Q: What does r²SCAN give for ordered Ge0.125Si0.875 [R3] (remark: without LO-TO splitting)?
A: The highest optical phonon frequency at Γ is 449 cm-1.

Q: What does PBEsol+D4 give for CuMgO2 [P4/mmm] (remark: without LO-TO splitting)?
A: The highest optical phonon frequency at Γ is 718 cm-1.

Q: What does PBEsol give for Sn2Ge7Si3 [P3m1] (remark: without LO-TO splitting)?
A: The highest optical phonon frequency at Γ is 441 cm-1.

Q: What does r²SCAN give for AgK3Rb2O2Te [Pmm2] (remark: without LO-TO splitting)?
A: The highest optical phonon frequency at Γ is 535 cm-1.